Computed values

Task: estimate the r²SCAN result for CsKB8O12F2 (space group P321).
Answer: ⟨q_Bader⟩(Cs) 0.93 e, ⟨q_Bader⟩(K) 0.91 e, ⟨q_Bader⟩(B) 2.44 e, ⟨q_Bader⟩(O) -1.64 e and ⟨q_Bader⟩(F) -0.87 e